SrCo<sub>2</sub>As<sub>2</sub>O<sub>8</sub> (P-1) | PBEsol+DMFT at 600 K with no U on the anions, paramagnetic, at long wavelengths | long-wave refractive index by DMFT: 1.90
TiNiCu<sub>2</sub>O<sub>4</sub> (C2/c), double counting: following, bands: r2scan, kelvin: 600, wavelength: 633 | r2SCAN+DMFT at 600 K with no U on the anions, paramagnetic, at long wavelengths | long-wave refractive index by DMFT: 2.59
Mn<sub>2</sub>NiGeO<sub>6</sub> (R3), double counting: following, bands: r2scan, kelvin: 600, wavelength: 633 | r2SCAN+DMFT at 600 K with no U on the anions, paramagnetic, at long wavelengths | long-wave refractive index by DMFT: 2.19
TlBiNiMnO6 (Pc), double counting: following, bands: r2scan, kelvin: 600, wavelength: 633 | r2SCAN+DMFT at 600 K with no U on the anions, paramagnetic, at long wavelengths | long-wave refractive index by DMFT: 2.95
Cr3VO6 (R-3) | r2SCAN+DMFT at 600 K with no U on the anions, paramagnetic, at long wavelengths | long-wave refractive index by DMFT: 2.85
Rh<sub>3</sub>GaCo<sub>2</sub>S<sub>8</sub> (R-3m), double counting: following, bands: r2scan, kelvin: 600, wavelength: 633 | r2SCAN+DMFT at 600 K with no U on the anions, paramagnetic, at long wavelengths | long-wave refractive index by DMFT: 3.82
V<sub>3</sub>Nb<sub>6</sub>O<sub>11</sub> (C2/m), double counting: following, bands: r2scan, kelvin: 600, wavelength: 633 | r2SCAN+DMFT at 600 K with no U on the anions, paramagnetic, at long wavelengths | long-wave refractive index by DMFT: 3.41
PdFe<sub>2</sub>MgO<sub>6</sub> (Pna2<sub>1</sub>) | PBEsol+DMFT at 600 K with no U on the anions, paramagnetic, at long wavelengths | long-wave refractive index by DMFT: 2.70